Computed values

Calculations on a Si dangling bond (backed by three N) near the interface of SiO2 on Si3N4 (model 2) (2.4 Å into the amorphous Si3N4 from interface 2) with HSE (remark: one site in one model; this method missed its lab check) yield an isotropic Si-29 hyperfine coupling of the atom with the most spin (charge state 0) of -912.9 MHz.